Formula, Space group, System, Method, Remark, Result
SiO₂ (silica), -, "O PKA, α-quartz structure, bonded to 2 Si, 180-atom cell at 0 K, kicked along [0.45 0.55 -1 -0.62], 48° from pointing at a bonded neighbour, on a line that passes 0.6 Å from the O atom 4.5 Å ahead, one trajectory after a recoil of 22.6 eV", r2SCAN, not checked against measurements, potential energy over the perfect crystal's (at the trajectory's highest frame) 16.37 eV
WOCl3 adsorbed on Si-terminated tetragonal WSi2(112), -, -, RPBE//rev-vdW-DF2, "the same calculation in rev-vdW-DF2 missed its lab check on binding energies; the surface itself rearranges; some starts fell apart, so it may be short-lived", harmonic free energy of adsorption at 10 Pa (200 °C) 0.19 eV; harmonic free energy of adsorption at 10 Pa (300 °C) 0.51 eV; harmonic free energy of adsorption at 10 Pa (400 °C) 0.82 eV
amorphous oxide with a metal composition of In:Ga:Zn = 2:1:1, -, "O atom (bonded to 2 In and 2 Zn; 2.56 Å from the defect) at interstitial H (charge -1; as H on metal; nearest metals In at 1.8 Å, Zn at 2.0 Å, In at 2.8 Å, In at 2.9 Å and Ga at 2.9 Å)", r2SCAN, "not checked against measurements; a learned potential made the glass; usually not the lowest form at this charge; without the cell's charged background, about 0.2 eV higher per unit of positive charge; with the core hole its sign may differ", initial-state O 1s binding-energy shift (relative to its element's mean in the defect-free film) 0.19 eV; initial-state O 1s binding-energy shift (relative to the same atom without the defect) -0.39 eV
one H2O molecule on free-standing graphene with a divacancy, -, in its physisorption well, r2SCAN+rVV10, the molecule can also react with the sheet, distance of its centre of mass from the sheet's mid-plane 2.90 Å; lateral distance of its centre of mass from the defect's centre 0.04 Å; angle between the line from the molecule's O to the mean of its H and the normal that points away from the sheet 177 degrees; Bader charge of the molecule -0.01 e; shortest distance from the molecule's H to the sheet's C 2.55 Å; longest O-H bond length in the molecule 0.966 Å
clean α-Al₂O₃(0001) surface with an adsorbed Ru_5 cluster, -, lowest heaped or upright form, r2SCAN+rVV10, -, shortest Ru-Ru distance within the cluster 2.27 Å; shortest distance to a surface O atom 2.09 Å; net Bader charge on the cluster -0.13 e; net Hirshfeld spin moment on the cluster 0.1 μB; adhesion energy against the free cluster frozen in this shape (positive if bound) 5.60 eV
Ta (tantalum), Im3̄m, "O–vacancy complex, O next to 5 Ta", r2SCAN, -, shortest O-Ta distance 2.12 Å; distance of O from the nearest ideal Ta site (a vacated one) 1.56 Å
gaseous Si(allyl)H3, -, name: (allyl)silane, ωB97M-V without VV10//ωB97X-D3(BJ), -, dipole moment 0.57 D
HCOO* dissociation to HCO* + O* at the (0001) surface of cobalt, -, -, rev-vdW-DF2, this method missed its lab check, activation barrier from the adsorbed reactant 0.84 eV
Se + Pd system (two neutral atoms in free space), -, "lowest electronic state found, spin-unrestricted", scalar-relativistic CCSD(T), unlike r2SCAN's, net number of unpaired spins (1 Å apart) 0.00
Si dangling bond with two N and one O back bonds near the Si(001)/Si₄O₅N₂ interface, -, "1.9 Å into the amorphous Si4O5N2 from interface 1, total charge 0, reaction: Si-H + NH3 → Si-NH2 + H2", HSE06, "one path at one site in one model; a route with other bond changes is lower; an end point may not be fully relaxed; more than one step, with one saddle converged; not checked against measurements", energy of the transition state relative to the neutral passivated site alone and NH3 in the gas 2.38 eV
amorphous Ga-Zn oxide (Ga:Zn = 1:5), -, "O vacancy holding one H (charge 0; as H on metal; the missing O was bonded to 1 Ga and 2 Zn; nearest metals Zn at 1.8 Å, Zn at 2.1 Å, Zn at 2.7 Å, Zn at 2.8 Å and Ga at 2.8 Å)", HSE06 on r2SCAN geometries, not checked against measurements; a learned potential made the glass; the structure isn't a minimum in HSE06; this form is never the stable one in HSE06, "standard deviation of the whole ESR pattern from In, Ga and H hyperfine splittings 44.8 mT; standard deviation of the whole ESR pattern from In, Ga and H hyperfine splittings (without the nucleus that adds most) 1.2 mT; participation ratio of the spin (as a share of a cell of about 150 atoms) 0.046"
gaseous GeOF, -, name: fluorooxogermanium, binary-encounter-Bethe (BEB) theory on Hartree-Fock orbitals with an ωB97M-V threshold, not checked against measurements; its ionization threshold is unsure, "electron-impact ionization rate coefficient (Maxwellian electrons, kT = 2 eV) 6.1e-17 m³/s; electron-impact ionization rate coefficient (Maxwellian electrons, kT = 3 eV) 5.9e-16 m³/s; electron-impact ionization rate coefficient (Maxwellian electrons, kT = 5 eV) 4.5e-15 m³/s; electron-impact ionization rate coefficient (Maxwellian electrons, kT = 10 eV) 2.7e-14 m³/s"
"hydroxylated (1̄11) surface of monoclinic ZrO₂, with 4.5 bridging OH groups per nm²", -, "HfCl4 adsorbed on a full inhibitor layer of butanal (bound by butanal + H* → C4H9O*; 3.0 per nm²), less one molecule per cell,, 1.33 nm² cell, gas at 10 Pa", transition-state theory on r2SCAN+rVV10, not checked against measurements; with estimated vibrations, "log10 of the equilibrium fractional coverage by the intact molecule, ignoring reactions (250 °C) 0.0"
breaking of the Si-N bond by F⁻(aq) in silicon nitride modeled as the cluster Si(NH₂)₂F-NHSiH₃, -, "2 further explicit waters, etchant at 1 mol/L, associative path", ωB97M-V/C-PCM//B3LYP-D4, "this method missed its lab check; in ωB97M-V/SMD it lies below a neighboring minimum, so is no barrier from that side", "Gibbs energy of the fourth transition state relative to the separated reactants (H transfer, 25 °C) 54.2 kJ/mol"
low-density amorphous InGaZnO₄ (5.24 g/cm³), -, "O atom (bonded to 2 In and 2 Zn; 3.75 Å from the defect) at an O vacancy (charge 0; the missing O was bonded to 1 In, 1 Ga and 2 Zn; nearest metals Ga at 1.5 Å, In at 1.9 Å, Zn at 2.4 Å, Zn at 2.5 Å and Zn at 3.6 Å)", r2SCAN, not checked against measurements; a learned potential made the glass; with the core hole its sign may differ, initial-state O 1s binding-energy shift (relative to its element's mean in the defect-free film) 0.14 eV; initial-state O 1s binding-energy shift (relative to the same atom without the defect) 0.02 eV
diamond cubic Si, Fd-3m, "vacancy of Si next to interstitial F, charge -1, spin 1, about C3v symmetry", PBEsol on HSE06 geometries, -, net spin on all the F atoms 0.05 electrons; net spin on all the Si atoms 1.96 electrons